DFT results

## cubic Si (silicon) [#227], C interstitial at the interstitial-type Frank partial dislocation, Burgers vector 1/3⟨111⟩, line along ⟨110⟩, fault plane (111), core structure: 5/7 ring, with every atom fourfold, one defect per 15.4 Å of line
DFT-r2SCAN results
remark: not checked against measurements
+1/0 charge-state transition energy in the bulk crystal, away from the dislocation, referenced to the bulk valence band edge: 0.12 eV
0/-1 charge-state transition energy in the bulk crystal, away from the dislocation, referenced to the bulk valence band edge: 0.69 eV